Calculated properties

According to SOGGA, a neutral O vacancy in NiTl2OsO6 (Fm-3m) (40-atom cell) (remark: not the ground state; doubtful: the moment doesn't fit the electron count, so bands are partly filled on this k-mesh) has a net spin magnetic moment per cell of 5.876 μ_B and a maximum local spin moment of 1.520 μ_B.

At the PBEsol level, Sb substituting for Sn in MgSnF6 (R-3) (1 in 4) shows a net spin magnetic moment per cell of 1 μ_B.

At the PBEsol level, a neutral Cl vacancy in Fr2AgBiCl6 (Fm-3m) (30-atom cell) shows a net spin magnetic moment per cell of 1 μ_B and a maximum local spin moment of 0.308 μ_B.

According to PBEsol, Pt substituting for Zn in zinc-blende ZnS (F-43m) (1 in 16) has a net spin magnetic moment per cell of 2 μ_B and a maximum local spin moment of 0.745 μ_B.

At the r2SCAN level, B at the Ge position (B_Ge) in Ba2GeP2 (P2_1/c, no. 14) (substituted fraction x = 1/8) shows a net spin magnetic moment per cell of 1 μ_B and a maximum local spin moment of 0.087 μ_B.

At the PBEsol level, I substituting for Se (6-fold site) in CsGaSe2 (C2) (1 in 16) shows a net spin magnetic moment per cell of 1 μ_B and a maximum local spin moment of 0.236 μ_B.

At the mBEEF level, Cl at the O position (Cl_O) (site 2 of 3) in Cs2LiMnO4 (Cmc2_1, no. 36) (substituted fraction x = 1/16) shows a net spin magnetic moment per cell of 9 μ_B and a maximum local spin moment of 2.675 μ_B.

At the SCAN level, Ru substituting for Hf in HfGeO4 (I41/a) (25% Ru) shows a net spin magnetic moment per cell of 2 μ_B and a maximum local spin moment of 1.541 μ_B.

At the r2SCAN level, Mn at the Ru position (Mn_Ru) in LaYRu4 (F-43m, no. 216) (substituted fraction x = 1/16) (remark: doubtful) shows a net spin magnetic moment per cell of 5.498 μ_B.

According to LDA, Bi substituting for Se in MnSe (P4/nmm) (1 in 16) (remark: doubtful) has a net spin magnetic moment per cell of 0.268 μ_B and a maximum local spin moment of 4.261 μ_B.

At the PBEsol level, Na at the Si position (Na_Si) in alpha-quartz silica (P3_221, no. 154) (Na doping level: 5.56%) (remark: doubtful: the cell's symmetry or starting geometry may have kept it from a lower structure) shows a net spin magnetic moment per cell of 3 μ_B and a maximum local spin moment of 0.485 μ_B.

At the r2SCAN level, Al at the Sn position (Al_Sn) in ZnSnGe2O7 (C2, no. 5) (substituted fraction x = 1/4) shows a net spin magnetic moment per cell of 1 μ_B and a maximum local spin moment of 0.120 μ_B.

At the MS-B86bl level, a neutral In-on-Sb antisite defect (In_Sb) (site 1 of 5) in In6AlAs2Sb5 (Cm, no. 8) (42 atoms/cell) (remark: doubtful) shows a net spin magnetic moment per cell of 0.307 μ_B and a maximum local spin moment of 0.040 μ_B.

At the PBEsol level, a neutral Al vacancy defect (v_Al) in Al2TeSe4 (I4/m, no. 87) (28 atoms/cell) (remark: doubtful) shows a net spin magnetic moment per cell of 0.050 μ_B and a maximum local spin moment of 0.003 μ_B.

At the PBEsol level, a neutral O vacancy defect (v_O) (next to 3 Mn and 1 Ni) in inverse spinel nickel manganite (Imma, no. 74) (28 atoms/cell) (remark: doubtful: the moment doesn't fit the electron count, so bands are partly filled on this k-mesh) shows a net spin magnetic moment per cell of 1.467 μ_B and a maximum local spin moment of 3.961 μ_B.

At the PBEsol level, neutral interstitial H (H_i) in MgZn6Se7 (R3m, no. 160) (42 atoms/cell) (remark: doubtful) shows a net spin magnetic moment per cell of 0.322 μ_B and a maximum local spin moment of 0.049 μ_B.

At the r2SCAN level, Si at the Al position (Si_Al) in AlB2N3 (P6_3mc, no. 186) (Si doping level: 25%) shows a net spin magnetic moment per cell of 1 μ_B and a maximum local spin moment of 0.149 μ_B.

According to r2SCAN+rVV10, a neutral native Li interstitial (Li_i) in Li2VF6 (P4_2/mnm, no. 136) (36 atoms/cell) has a net spin magnetic moment per cell of 5 μ_B and a maximum local spin moment of 1.043 μ_B.

According to LDA, Hf at the Ba position (Hf_Ba) in cubic barium zirconate (Pm-3m, no. 221) (substituted fraction x = 1/8) (remark: doubtful: the moment doesn't fit the electron count, so bands are partly filled on this k-mesh) has a net spin magnetic moment per cell of 1.004 μ_B and a maximum local spin moment of 0.487 μ_B.

According to optB88-vdW, As at the S position (As_S) (5-fold site) in LaAuS2 (Pbcm, no. 57) (substituted fraction x = 1/16) (remark: doubtful) has a net spin magnetic moment per cell of 0.358 μ_B and a maximum local spin moment of 0.063 μ_B.

At the PBEsol level, a neutral Cl vacancy defect (v_Cl) in a sheet of Ag2HfCl6 (36 atoms/cell) shows a net spin magnetic moment per cell of 1 μ_B and a maximum local spin moment of 0.120 μ_B.

At the LDA level, S at the Cl position (S_Cl) in NbCl2BrI (Immm, no. 71) (substituted fraction x = 1/12) shows a net spin magnetic moment per cell of 1 μ_B and a maximum local spin moment of 0.479 μ_B.

According to LDA+U, Mn at the Fe position (Mn_Fe) in monoclinic sodium hexafluoroferrate (substituted fraction x = 1/4) has a net spin magnetic moment per cell of 19 μ_B and a maximum local spin moment of 4.229 μ_B.

According to r2SCAN, a neutral Cd vacancy defect (v_Cd) (site 2 of 5) in Cd5ZnSTe5 (Pmm2, no. 25) (24 atoms/cell) (remark: doubtful) has a net spin magnetic moment per cell of 0.409 μ_B and a maximum local spin moment of 0.052 μ_B.

At the PBEsol level, a neutral Cs vacancy defect (v_Cs) in cesium hexachloroplumbate(IV) (P-3, no. 147) (27 atoms/cell) shows a net spin magnetic moment per cell of 0.993 μ_B and a maximum local spin moment of 0.064 μ_B.

At the BEEF-vdW level, As at the S position (As_S) (site 1 of 3) in La3MnGaS7 (P6_3, no. 173) (substituted fraction x = 1/14) (remark: not the ground state) shows a net spin magnetic moment per cell of 9 μ_B and a maximum local spin moment of 4.084 μ_B.

According to vdW-DF-cx, Si at the B position (Si_B) (site 2 of 4) in ordered Ga0.75Al0.25BN2 (P3m1, no. 156) (Si doping level: 8.33%) (remark: doubtful) has a net spin magnetic moment per cell of 0.003 μ_B and a maximum local spin moment of 0.000 μ_B.

At the LC-ωPBE level, a neutral Zn vacancy defect (v_Zn) in ordered Mg0.375Cd0.375Zn0.25O (Amm2, no. 38) (32 atoms/cell) shows a net spin magnetic moment per cell of 2 μ_B.

At the HSE06 level, W at the Mo position (W_Mo) in iron(II) molybdate (F-43m, no. 216) (substituted fraction x = 1/4) shows a net spin magnetic moment per cell of 16 μ_B and a maximum local spin moment of 3.625 μ_B.

According to LDA, a neutral Zn vacancy defect (v_Zn) (site 5 of 6) in ordered Mg0.25Zn0.75S (P3m1, no. 156) (48 atoms/cell) (remark: doubtful: the moment doesn't fit the electron count, so bands are partly filled on this k-mesh) has a net spin magnetic moment per cell of 0.756 μ_B and a maximum local spin moment of 0.106 μ_B.

According to LDA, Pb substituting for La in rhombohedral LaAlO3 (R-3c) (1 in 8) has a net spin magnetic moment per cell of 0.926 μ_B and a maximum local spin moment of 0.207 μ_B.

According to r2SCAN, Te at the Br position (Te_Br) in lithium bromide (P4_2/mnm, no. 136) (substituted fraction x = 1/16) has a net spin magnetic moment per cell of 0.999 μ_B and a maximum local spin moment of 0.460 μ_B.